According to r2SCAN+rVV10//rev-vdW-DF2, the elementary step N₂* → 2 N* on RuAl(110) with mixed Al/Ru termination (remark: the same calculation in rev-vdW-DF2 missed its lab check; the slab's lower magnetic state isn't used) has an energy barrier for the surface reaction from the adsorbed initial state of 1.85 eV and an apparent activation energy relative to the gas-phase reactant of 0.86 eV.

At the optB88-vdW//rev-vdW-DF2 level, MoO₂(a) → MoO(a) + O(a) on the Si-terminated (110) face of Mo₅Si₃ (remark: the same calculation in rev-vdW-DF2 missed its lab check; the saddle has no imaginary mode on a rigid slab) shows an energy barrier for the surface reaction from the adsorbed initial state of 0.32 eV.

According to RPBE//rev-vdW-DF2, the reaction Ir(C2H4)2(Cp)* → Ir(cyclo[CCHCHCHCH])(C2H4)2* + H* on Ir(111) precovered with 1.9 (Cp) per nm² (1.61 nm² cell) (remark: the layer has a lower arrangement that the search missed; the barrier may be too high, as the path starts above the reactants' lowest state; the reactant is unbound in this method, so this means little) has an energy barrier for the surface reaction from the adsorbed initial state of 0.72 eV.

At the RPBE//rev-vdW-DF2 level, the dissociation of adsorbed SiH₂I₂ into adsorbed SiHI₂ and H on Co/Si-terminated CoSi(100) with 5.1 preadsorbed I atoms per nm² (surface cell area 1.17 nm²) (remark: it may split as it lands; the layer rearranges into a higher form than its reference, and a lower one may exist; the search may have missed a lower arrangement of the layer; the reactant is unbound in this method, so this means little) shows an energy barrier for the surface reaction from the adsorbed initial state of 1.62 eV.

According to r2SCAN+rVV10//rev-vdW-DF2, the reaction C2H5* → C2H4* + H* on Si/Ti-terminated C54-TiSi2(131) (axes a < b < c) (remark: the same calculation in rev-vdW-DF2 missed its lab check) has an energy barrier for the surface reaction from the adsorbed initial state of 0.76 eV.

At the rev-vdW-DF2 level, the reaction Cu(CH3CH(CH2)CH3)* → Cu(CH3C(CH2)CH3)* + H* on Al/Cu-terminated η2-CuAl(001) (axes b < c < a) (remark: this method missed its lab check; the barrier may be too low, as DFT didn't follow the whole path) shows an energy barrier for the surface reaction from the adsorbed initial state of 0.81 eV.

According to rev-vdW-DF2, the reaction Ni(CH2CHCH2)2* → Ni(CH2CHCH2)* + CH2CHCH2* on Ni-terminated δ-Ni2Si(100) (axes b < a < c) precovered with 2.9 CH2CHCH2 per nm² (surface cell area 1.05 nm²) (remark: this method missed its lab check on clean surfaces' barriers; the saddle has no imaginary mode on a rigid slab) has an energy barrier for the surface reaction from the adsorbed initial state of 0.82 eV, an apparent activation energy relative to the gas-phase reactant of -0.03 eV and a transition-state energy relative to that on the clean surface, both referenced to the gas phase of 2.68 eV.

According to RPBE//rev-vdW-DF2, the conversion of Rh(acac)(CO)₂* to co-adsorbed Rh(CO)₂* and acac* on Rh(211) covered beforehand with 5.6 CH₃ per nm² (1.78 nm² cell, acac: acetylacetonate) (remark: the reactant is unbound in this method, so this means little) has an energy barrier for the surface reaction from the adsorbed initial state of 0.28 eV.

According to optB88-vdW//rev-vdW-DF2, the reaction Al(CH₃)₂Cl* → Al(CH₃)Cl* + CH₃* on the Al/Sc termination of Al₃Sc(111) precovered by Cp at 3.0 per nm² (surface cell area 2.03 nm²) (remark: the same calculation in rev-vdW-DF2 missed its lab check on clean surfaces' barriers; the surface itself rearranges; may include a further rebuilding of the surface) has an energy barrier for the surface reaction from the adsorbed initial state of 0.96 eV.

At the r2SCAN+rVV10//rev-vdW-DF2 level, the reaction SiH₃N(CH₃)₂* → SiH₂N(CH₃)₂* + H* on Si-terminated tetragonal MoSi₂(112) precovered with 8.1 CO per nm² (surface cell area 1.24 nm²) (remark: the same calculation in rev-vdW-DF2 missed its lab check on clean surfaces' barriers; the surface itself rearranges; the layer rearranges into a lower form than its reference; the layer has a lower arrangement that the search missed; counts from the reactant's rearranged layer; the top may be too high, as its layer is in a higher form than the reactant's; may include a further rebuilding of the surface; only an estimate, as no saddle converged) shows an energy barrier for the surface reaction from the adsorbed initial state of 1.07 eV.

At the r2SCAN+rVV10//rev-vdW-DF2 level, I loss from SiHI₂* to give SiHI* and I* on the Si-terminated (210) facet of HfSi (axis convention b < c < a) (remark: the same calculation in rev-vdW-DF2 missed its lab check; an adsorbate has partly split) shows an energy barrier for the surface reaction from the adsorbed initial state of 0.09 eV.

At the RPBE//rev-vdW-DF2 level, the reaction Si2Cl6* → 2 SiCl3* on Si-terminated NbSi2(10-12) precovered with 7.8 Cl per nm² (1.53 nm² cell) (remark: the surface itself rearranges; the layer rearranges into a lower form than its reference; counts from the reactant's rearranged layer; the top may be too high, as its layer is in a higher form than the reactant's; only an estimate, as no saddle converged; the reactant is unbound in this method, so this means little) shows an energy barrier for the surface reaction from the adsorbed initial state of 5.77 eV.

According to optB88-vdW//rev-vdW-DF2, CH₃CH(CH₃)NC(CH₃)N* → CH₃CH(CH₃)NCCH₃* + N* on Al/Cu-terminated θ-CuAl₂(101) (remark: the same calculation in rev-vdW-DF2 missed its lab check; the surface itself rearranges) has an energy barrier for the surface reaction from the adsorbed initial state of 1.01 eV.

At the optB88-vdW//rev-vdW-DF2 level, the reaction AlH2Cl* → AlH2* + Cl* on Al-terminated Ni2Al3(10-11) (remark: the same calculation in rev-vdW-DF2 missed its lab check) shows an energy barrier for the surface reaction from the adsorbed initial state of 0.26 eV and an apparent activation energy relative to the gas-phase reactant of -2.10 eV.

At the optB88-vdW//rev-vdW-DF2 level, the reaction Ru(EtCp)(dmpd)* → Ru(CH3C(CH2)CHC(CH2)CH2)(EtCp)* + H* on Ru(10-15) precovered with 1.2 (EtCp) per nm² (1.69 nm² cell, dmpd: 2,4-dimethylpentadienyl) (remark: the same calculation in rev-vdW-DF2 missed its lab check on clean surfaces' barriers) shows an energy barrier for the surface reaction from the adsorbed initial state of 0.80 eV and an apparent activation energy relative to the gas-phase reactant of -3.07 eV.

At the r2SCAN+rVV10//rev-vdW-DF2 level, the reaction SiHCl₃* → SiCl₃* + H* on Si-terminated tetragonal WSi₂(112) precovered with 4.8 CH₃ per nm² (surface cell area 1.24 nm²) (remark: the same calculation in rev-vdW-DF2 missed its lab check on clean surfaces' barriers; the layer rearranges into a higher form than its reference, and a lower one may exist) shows an energy barrier for the surface reaction from the adsorbed initial state of 1.66 eV and an apparent activation energy relative to the gas-phase reactant of 1.36 eV.

According to rev-vdW-DF2, the decomposition of surface-bound SiHC(CH₃)(NCH₃)₂ to surface-bound SiC(CH₃)(NCH₃)₂ and hydrogen adatom on Co(0001) (remark: this method missed its lab check) has an energy barrier for the surface reaction from the adsorbed initial state of 0.06 eV.

At the rev-vdW-DF2 level, the reaction Al(iPr-amd)* → Al* + iPr-amd* on Al-terminated NiAl(100) (iPr-amd: N,N'-diisopropylacetamidinate) (remark: this method missed its lab check) shows an energy barrier for the surface reaction from the adsorbed initial state of 0.63 eV.

At the rev-vdW-DF2 level, the elementary step Si₂H₆* → SiH₃SiH₂* + H* on NiSi(111) (Ni/Si termination, CO precoverage 8.6 nm⁻²) (surface cell area 1.16 nm²) (remark: this method missed its lab check on clean surfaces' barriers; the surface itself rearranges; the layer rearranges into a higher form than its reference, and a lower one may exist) shows an energy barrier for the surface reaction from the adsorbed initial state of 1.19 eV, a reverse barrier referenced to the products adsorbed separately of 1.10 eV and an apparent activation energy relative to the gas-phase reactant of 0.84 eV.

At the rev-vdW-DF2 level, the dissociation of adsorbed SiI₂CH₃ into adsorbed SiICH₃ and adsorbed I on the Si-terminated (021) surface of ZrSi₂ (c < a < b setting) (remark: this method missed its lab check) shows an energy barrier for the surface reaction from the adsorbed initial state of 0.26 eV.

According to RPBE//rev-vdW-DF2, the splitting of CH₃C(CH₂)N* into CH₃CN* and CH₂* on the silicon-terminated (111) face of CoSi₂ already carrying 5.4 adsorbed nitrogen atoms per square nanometer (surface cell area 1.12 nm²) (remark: the surface itself rearranges; the layer has a lower arrangement that the search missed; the barrier may be too high, as the path starts above the reactants' lowest state; may include a further rebuilding of the surface; the layer is metastable) has an energy barrier for the surface reaction from the adsorbed initial state of 2.44 eV.

At the rev-vdW-DF2 level, the reaction NiCl2* → NiCl* + Cl* on Si-terminated NiSi2(111) precovered with 6.1 I per nm² (1.15 nm² cell) (remark: this method missed its lab check on clean surfaces' barriers; a bond is so stretched that an adsorbate may be little more than its pieces; further bonds break past the saddle) shows an energy barrier for the surface reaction from the adsorbed initial state of 0.08 eV.

According to rev-vdW-DF2, SiH(CH₃)₃* dissociation to Si(CH₃)₃* + H* on Cl/Mo(110) with 8.0 Cl atoms/nm² (surface cell area 1.12 nm²) (remark: this method missed its lab check on clean surfaces' barriers; the layer rearranges into a higher form than its reference, and a lower one may exist) has an energy barrier for the surface reaction from the adsorbed initial state of 0.66 eV and an apparent activation energy relative to the gas-phase reactant of 0.30 eV.

According to r2SCAN+rVV10//rev-vdW-DF2, the reaction Al(N(CH3)2)F2* → Al(N(CH3)2)F* + F* on Al-terminated D023-ZrAl3(110) (remark: the same calculation in rev-vdW-DF2 missed its lab check) has an energy barrier for the surface reaction from the adsorbed initial state of 0.58 eV and an apparent activation energy relative to the gas-phase reactant of -2.34 eV.

According to r2SCAN+rVV10//rev-vdW-DF2, the reaction Si3H8* → SiH3SiHSiH3* + H* on Si-terminated MnP-type RhSi(011) (axes b < a < c) precovered with 10.1 F per nm² (1.58 nm² cell) (remark: the same calculation in rev-vdW-DF2 missed its lab check on clean surfaces' barriers; the surface itself rearranges; the layer rearranges into a lower form than its reference; the layer has a lower arrangement that the search missed; counts from the reactant's rearranged layer; the top may be too high, as its layer is in a higher form than the reactant's; may include a further rebuilding of the surface; DFT didn't follow the whole path) has an energy barrier for the surface reaction from the adsorbed initial state of 0.15 eV.

According to optB88-vdW//rev-vdW-DF2, the reaction Si3H8* → SiH3SiHSiH3* + H* on Si-terminated PtSi(011) (axes b < a < c) precovered with 3.8 CH2CHCH2 per nm² (surface cell area 1.58 nm²) (remark: the same calculation in rev-vdW-DF2 missed its lab check on clean surfaces' barriers) has an energy barrier for the surface reaction from the adsorbed initial state of 1.30 eV, a reverse barrier referenced to the products adsorbed separately of 2.02 eV, an apparent activation energy relative to the gas-phase reactant of 0.64 eV and a transition-state energy relative to that on the clean surface, both referenced to the gas phase of 1.02 eV.

According to optB88-vdW//rev-vdW-DF2, the reaction Hf(Cp)* → Hf(cyclo[CCHCHCHCH])* + H* on Hf/N-terminated HfN(100) (remark: the same calculation in rev-vdW-DF2 missed its lab check) has an energy barrier for the surface reaction from the adsorbed initial state of 1.21 eV.

At the optB88-vdW//rev-vdW-DF2 level, the reaction CCHCHCHCCHCHC* → CCHCHCCCHCHC* + H* on Pt(111) (remark: the same calculation in rev-vdW-DF2 missed its lab check) shows an energy barrier for the surface reaction from the adsorbed initial state of 0.68 eV.

At the optB88-vdW//rev-vdW-DF2 level, the splitting of H₂* into 2 H* on IrAl(110) terminated by both Al and Ir, with Cl precoverage of 8.8 per nm² (surface cell area 1.02 nm²) (remark: the same calculation in rev-vdW-DF2 missed its lab check on clean surfaces' barriers; the barrier may be too low, as DFT didn't follow the whole path) shows an energy barrier for the surface reaction from the adsorbed initial state of 1.78 eV and an apparent activation energy relative to the gas-phase reactant of 1.71 eV.